Compound & Space group & Method & Calculated band gap [eV] \\
\hline
Zr$_{2}$Ru$_{6}$C & #225 & DFT-HSE06 & 0.00 \\
NaTl$_{4}$Br$_{5}$ & #71 & DFT-HSE06 & 2.74 \\
K$_{2}$VCl$_{6}$ & #71 & DFT-HSE06 & 2.22 \\
Eu(NH$_{3}$)$_{2}$Br$_{2}$ & #12 & r2SCAN+rVV10 & 0.63 \\
Rb$_{4}$RhSCl$_{12}$ & #123 & DFT-HSE06 & 0.71 \\
CeCm(PO$_{4}$)$_{2}$ & #119 & DFT-HSE06 & 4.53 \\
Gd$_{6}$PuO$_{12}$ & #148 & DFT-HSE06 & 2.75 \\
Sr$_{6}$TiIr$_{2}$O$_{12}$ & #12 & DFT-HSE06 & 0.78 \\